When GaAl3As4 (P-43m) (+3% biaxial strain in the (001) plane) is calculated with DFT (PBEsol), the energy difference ΔE with respect to the unstrained lattice is 13.00 meV per atom and the mean in-plane normal stress in the tension-positive convention is 2.945 GPa. When Sr2TeBr2 (R-3m) (+2.25% uniaxial strain along [0001], other dimensions held) is calculated with rVV10, the energy difference ΔE with respect to the unstrained lattice is 1.244 meV per atom and the longitudinal stress in uniaxial tension (+) or compression (−) is 0.455 GPa. We ran DFT (PBEsol) on PNO (Cc) (+2% biaxial strain in the (001) plane) and found that its energy difference ΔE with respect to the unstrained lattice is 2.097 meV per atom and its mean in-plane normal stress in the tension-positive convention is 1.453 GPa. We ran PET-OMat-S (machine-learned potential) on Pd4PtAg4 (I4/mmm) (+1% uniaxial strain along [001]) and found that its energy difference ΔE with respect to the unstrained lattice is 0.332 meV per atom and its longitudinal stress in uniaxial tension (+) or compression (−) is 0.683 GPa. We ran BEEF-vdW on MgGa2GeN4 (I-42m) (-0.5% uniaxial strain along [001]) and found that its energy difference ΔE with respect to the unstrained lattice is 0.127 meV per atom and its longitudinal stress in uniaxial tension (+) or compression (−) is -0.624 GPa. When Sn2SiGe5 (Cm) (+2% biaxial strain in the (001) plane) is calculated with r2SCAN meta-GGA, the energy difference ΔE with respect to the unstrained lattice is 7.871 meV per atom and the mean in-plane normal stress in the tension-positive convention is 2.404 GPa. We ran N12 on Ga4B2As3Sb3 (P3m1) (+1.5% biaxial strain in the (0001) plane) and found that its energy difference ΔE with respect to the unstrained lattice is 4.030 meV per atom and its mean in-plane normal stress in the tension-positive convention is 1.947 GPa. When In4NP3 (R3m) (+2% biaxial strain in the (0001) plane) is calculated with HSE06 hybrid DFT, the energy difference ΔE with respect to the unstrained lattice is 8.372 meV per atom and the mean in-plane normal stress in the tension-positive convention is 2.851 GPa. When Cd3Zn3S2Se4 (P3m1) (+1.6% uniaxial strain along [1-100]) is calculated with r2SCAN meta-GGA, the energy difference ΔE with respect to the unstrained lattice is 1.123 meV per atom and the longitudinal stress in uniaxial tension (+) or compression (−) is 0.920 GPa. We ran DFT (PBEsol) on Cd2Sn2As2BiSb (C2) (+2.4% uniaxial strain along [100]) and found that its energy difference ΔE with respect to the unstrained lattice is 2.267 meV per atom and its longitudinal stress in uniaxial tension (+) or compression (−) is 0.977 GPa. We ran PET-OMat-S (machine-learned potential) on K2PtS2 (Immm) (+1% biaxial strain in the (010) plane) and found that its energy difference ΔE with respect to the unstrained lattice is 1.422 meV per atom and its mean in-plane normal stress in the tension-positive convention is 0.885 GPa. When Zn4SSe2Te (Pmm2) (+2.4% shear strain between [100] and [010]) is calculated with Stillinger-Weber (force field), the energy difference ΔE with respect to the unstrained lattice is 1.055 meV per atom and the σ_shear is 0.597 GPa. When Cu2CdGeS2Se2 (Fmm2) (-3.6% biaxial strain in the (001) plane, other dimensions held) is calculated with r2SCAN meta-GGA (remark: doubtful: two programs disagree under PBEsol), the energy difference ΔE with respect to the unstrained lattice is 29.70 meV per atom. When B20 PtAl (P213) (+0.75% shear strain between [110] and [001]) is calculated with EAM (force field), the energy difference ΔE with respect to the unstrained lattice is 0.055 meV per atom and the σ_shear is 0.159 GPa. We ran r2SCAN meta-GGA on AgCuCdSiSe4 (I-4) (+3.6% uniaxial strain along [110]) and found that its energy difference ΔE with respect to the unstrained lattice is 5.441 meV per atom and its longitudinal stress in uniaxial tension (+) or compression (−) is 2.028 GPa. We ran PET-OMAD-S (machine-learned potential) on Ta2TiSi2C5 (P3m1) (-1.5% biaxial strain in the (11-20) plane) and found that its energy difference ΔE with respect to the unstrained lattice is 6.603 meV per atom and its mean in-plane normal stress in the tension-positive convention is -5.709 GPa.